We ran PBEsol on the B_C defect (site 1 of 4) in Nb₂CN (space group Pm, no. 6) (25% B) and found that its density of states N(E) averaged over approximately E_F ± 0.4 eV is 0.366 states/eV per atom.

We ran PBEsol on a thin (010)-oriented layer of Pd₃P (about 7 Å thick, with Au for the outermost Pd) and found that its WF is 5.11 eV.

We ran r2SCAN on the (110) surface of MoRuSi (space group F-43m) (4.1 Å film) and found that its average nearest-neighbor distance is 2.366 Å, its slab thickness between the outermost nuclei is 2.104 Å and its minimum interatomic distance is 2.341 Å.

We ran r2SCAN on ordered WTe₁.₅S₀.₅ (space group Cm, no. 8) and found that its hole effective mass (harmonic mean over directions) is 1.325 mₑ.

We ran LDA on the (001) surface of Ruddlesden-Popper Ba2SnO4 (space group I4/mmm) (13.2 Å film) and found that its surface energy σ is 0.63 J m-2.

When the V_Te× defect (site 2 of 6) in a sheet of ScBiSb₂Te₆ (20-atom cell) is calculated with PBEsol (remark: doubtful), the ionization potential is 4.94 eV.

When a two-dimensional structure of Sn₃ZnO₄ (space group Pmm2, no. 25) (1 layer) is calculated with HSE06@PBE (remark: doubtful), the electron affinity is 2.16 eV.

When Cl substituting for Se (4-fold site) in CsAg4Se3 (space group P4/mmm) (1 in 12) is calculated with LDA, the unit-cell parameter a is 4.279 Å, the length of lattice vector c is 10.23 Å, the avg. dopant–NN distance (4 neighbors) is 2.857 Å and the ΔV_atom/V_atom is 0.838 %.

When a (010)-oriented surface of Be₃Zn₃S₄Se₂ (space group Cm, no. 8) (11.2 Å film) is calculated with HSE06@PBE, the electron affinity is 2.96 eV.

When Hf2ZrTiN4 (space group C2/m) is calculated with PET-OMat-S (machine-learned potential), the average volume per atom is 11.4 A^3/atom.

We ran PBE0@PBE on W2Mo2S7Se (space group Pm) and found that its calculated lowest direct bandgap is 2.674 eV.

We ran rev-vdW-DF2 on Ga₂S₂Se (space group Cc, no. 9) (remark: doubtful: it includes the strain energy of another functional's geometry) and found that its formation enthalpy is -0.70 eV per atom.

We ran LDA on a (100) film of NiPt (about 9 Å thick ({111} on the underlying cubic axes), with Pd for the outermost Pt) and found that its density of states N(E) averaged over approximately E_F ± 0.2 eV is 1.776 states/eV per atom, its spin polarization around the Fermi energy is -59.90 % and its largest atomic spin magnetic moment is 0.803 Bohr magnetons.

We ran PBEsol on the (110) surface of NbRh (space group P4/mmm) (10.0 Å film) and found that its density of states N(E) averaged over approximately E_F ± 0.2 eV is 0.988 states/eV per atom.

We ran LDA on a neutral N vacancy (site 3 of 3) in Zr6CN5 (space group P2/m) (24-atom cell, from the pure elements) (remark: doubtful: it includes the strain energy of another functional's geometry) and found that its ΔE_f is 4.46 eV.

When sulfuric anhydride (space group R3̄c, no. 167) is calculated with PET-MAD-S 1.6 (machine-learned potential), the highest phonon frequency at q = 0 for the cell used in the calculation is 842.6 1/cm.